Hg₂Zn₂O₂(SeO₄)₂·H₂O [Pbcm, #57] by r²SCAN shifted to the HSE06 gap => refractive index at long wavelengths 1.87, electronic permittivity 3.51, refractive index at 589 nm 1.91, birefringence at long wavelengths 0.070, birefringence at 589 nm 0.076, Abbe number 34
In₂(SO₄)₃·5H₂O [P1̄, #2] by r²SCAN+rVV10 => elastic constant (C24) 3.0 GPa, elastic constant (C25) 5.8 GPa, elastic constant (C26) 4.7 GPa, elastic constant (C34) 2.8 GPa, elastic constant (C35) 2.5 GPa, elastic constant (C36) -2.1 GPa
Sc₆Ag₅Al [Cmmm, #65] by r²SCAN => volume 19.9 Å³/atom
Bi7Sb3 [R3m] by r²SCAN+rVV10 => nearest neighbours (Bi–Sb) 3.00 Å, nearest neighbours (Bi–Bi) 3.06 Å
CdSnAsP [I2₁2₁2₁, #24] by r²SCAN+rVV10 => bulk modulus 62 GPa
AuSnSe₂ [R3̄m, #166] by r²SCAN+rVV10 => daylight through a 10 nm film 52 %, width of hyperbolic range 0.11 eV, mean interband ε2 from 800 to 2500 nm 0.13
V₃BO₆ [Pnma, #62] by r²SCAN+U => shear modulus 102 GPa, Young's modulus 262 GPa, Poisson ratio 0.28, density 4.46 g/cm³, hydrostatic bulk modulus 199 GPa, universal anisotropy index 0.08
VFeIr₆ [P4/mmm, #123] by r²SCAN => sizes of spin moments (with spin-orbit coupling, Fe) 3.28 μB
Zr₂FeAg [P4/mmm, #123] by r²SCAN => unscreened plasma energy of free electrons 4.16 eV, least unscreened plasma energy over polarisations 3.28 eV, lowest plasmon 13.06 eV, sunlight absorbed by an opaque piece 42 %, daylight through a 10 nm film 27 %, width of hyperbolic range 0.00 eV
La2Pd4GaSb3 [P-4m2] by HSE06 => calculated band gap with spin-orbit coupling 0.00 eV
KLu₅S₈ [C2/m, #12] by HSE06 => calculated band gap 2.95 eV
GdMn2O5 [Pbam] by r²SCAN+U => gap slope with pressure 5.3 meV/GPa, calculated gap slope with log volume -0.88 eV, calculated least direct gap slope with log volume -0.83 eV, log moment slope with log volume 0.16, hydrostatic bulk modulus 167 GPa
CmPd₃ [Pm3̄m, #221] by r²SCAN => shear modulus 55.4 GPa, Young's modulus 146 GPa, Poisson ratio 0.32, density 13.3 g/cm³, hydrostatic bulk modulus 134 GPa, universal anisotropy index 0.21
Ba₂Ag₃InAl₄ [P4̄m2, #115] by r²SCAN => resistivity times mean free path along worst axis 36.9 ×10⁻¹⁶ Ω m²
Mn₃Co₄Sb [I4/mmm, #139] by r²SCAN => elastic constant (C11) 356 GPa, elastic constant (C12) 75.2 GPa, elastic constant (C13) 144 GPa, elastic constant (C33) 289 GPa, elastic constant (C44) 146 GPa, elastic constant (C66) 72.8 GPa
La₂TaIr₄Ge₃ [P4̄m2, #115] by r²SCAN => mean interband ε2 from 800 to 2500 nm 28